Computed values

[ωB97X-D3(BJ)] gaseous AlH(CF3)⁻, singlet, anion of: hydrido(trifluoromethyl)aluminium: Hirshfeld charge of the aluminum atom = -0.23 e, Hirshfeld charge of the hydrogen atom = -0.26 e, Hirshfeld charge on the CF₃ group = -0.51 e
[ωB97X-D3(BJ)] gaseous AlCl2(SH), name: dichloro(sulfanyl)aluminium: Hirshfeld charge of the aluminum atom = 0.50 e, Hirshfeld charge on each Cl atom = -0.19 e, total Hirshfeld charge of the mercapto group = -0.12 e
[ωB97X-D3(BJ)] gaseous Al(OSiH3), name: (siloxo)aluminium: Hirshfeld charge of the aluminum atom = 0.30 e, Hirshfeld charge on the siloxo ligand = -0.30 e
[ωB97X-D3(BJ)] gaseous AlCl2(OiPr)⁺, doublet, cation of: dichloro(isopropoxo)aluminium: Hirshfeld charge of the aluminum atom = 0.67 e, Hirshfeld charge on each Cl atom = -0.09 e, Hirshfeld charge of the isopropoxy group = 0.53 e, Hirshfeld spin on Al = 0.02, Hirshfeld spin population on each Cl atom = 0.01, Hirshfeld spin on the isopropoxo ligand = 0.96
[ωB97X-D3(BJ)] gaseous AlMe2(OMe)⁻, doublet, anion of: methoxodimethylaluminium (remark: the ion is at best metastable): Hirshfeld charge of the aluminum atom = 0.11 e, Hirshfeld charge q(CH3) of each methyl ligand = -0.34 e, q_Hirshfeld(OMe) = -0.42 e, Hirshfeld spin on Al = 0.75, Hirshfeld ρ_s per Me ligand = 0.09, Hirshfeld α − β electron population of the CH3O fragment = 0.07
[ωB97X-D3(BJ)] gaseous AlMe2⁻, singlet, anion of: dimethylaluminium: Hirshfeld charge of the aluminum atom = -0.21 e, Hirshfeld charge q(CH3) of each methyl ligand = -0.39 e
[ωB97X-D3(BJ)] gaseous Al(O)H, name: hydridooxoaluminium: Hirshfeld charge of the aluminum atom = 0.69 e, Hirshfeld charge of the oxygen atom = -0.59 e, Hirshfeld charge of the hydrogen atom = -0.10 e
[ωB97X-D3(BJ)] gaseous AlHEt, name: ethylhydridoaluminium: Hirshfeld charge of the aluminum atom = 0.35 e, Hirshfeld partial charge on the terminal hydrogen bound to the central aluminum = -0.17 e, q_Hirshfeld(Et) = -0.18 e, Hirshfeld spin on Al = 0.79, integrated spin density on the monoatomic H ligand of the central Al (Hirshfeld partitioning) = 0.08, Hirshfeld spin population on the ethyl ligand = 0.13
[ωB97X-D3(BJ)] gaseous Al(OH2)⁻, singlet, rearranged, anion of: aquaaluminium: Hirshfeld charge of the aluminum atom = -0.33 e
[ωB97X-D3(BJ)] gaseous AlMe(O2CH)⁻, singlet, rearranged, anion of: (formato)(methyl)aluminium: Hirshfeld charge of the aluminum atom = -0.08 e
[ωB97X-D3(BJ)] gaseous AlH2(NMe3)⁺, singlet, cation of: dihydrido(trimethylamine)aluminium: Hirshfeld charge of the aluminum atom = 0.66 e, partial charge (Hirshfeld) per terminal H on the central Al = -0.12 e, Hirshfeld charge on the trimethylamine ligand = 0.57 e
[ωB97X-D3(BJ)] gaseous AlMe2(OPh), name: dimethyl(phenoxo)aluminium: Hirshfeld charge of the aluminum atom = 0.63 e, Hirshfeld charge q(CH3) of each methyl ligand = -0.18 e, Hirshfeld charge on the phenoxo ligand = -0.29 e
[ωB97X-D3(BJ)] gaseous AlCl2(OH), name: dichloro(hydroxo)aluminium: Hirshfeld charge of the aluminum atom = 0.61 e, Hirshfeld charge on each Cl atom = -0.19 e, charge on the hydroxy group from Hirshfeld population analysis = -0.22 e
[ωB97X-D3(BJ)] gaseous Al(OH)3⁻, doublet, anion of: trihydroxoaluminium (remark: the ion is at best metastable): Hirshfeld charge of the aluminum atom = 0.10 e, least positive Hirshfeld partial charge on a hydroxide ligand = -0.38 e, highest Hirshfeld charge on an OH ligand = -0.36 e, Hirshfeld spin on Al = 0.77, lowest Hirshfeld spin on a single OH ligand = 0.06, maximum Hirshfeld spin population (α − β) of one coordinated OH group = 0.10
[ωB97X-D3(BJ)] gaseous AlCl3(thf), name: trichloro(tetrahydrofuran)aluminium: Hirshfeld charge of the aluminum atom = 0.39 e, lowest Cl Hirshfeld atomic charge = -0.26 e, maximum Hirshfeld partial charge among the Cl atoms = -0.24 e, Hirshfeld charge on the tetrahydrofuran ligand = 0.35 e
[ωB97X-D3(BJ)] gaseous AlMe2Br⁻, doublet, anion of: bromodimethylaluminium: Hirshfeld charge of the aluminum atom = 0.08 e, Hirshfeld charge q(CH3) of each methyl ligand = -0.34 e, Hirshfeld charge of the bromine atom = -0.40 e, Hirshfeld spin on Al = 0.75, Hirshfeld ρ_s per Me ligand = 0.09, Hirshfeld spin on Br = 0.07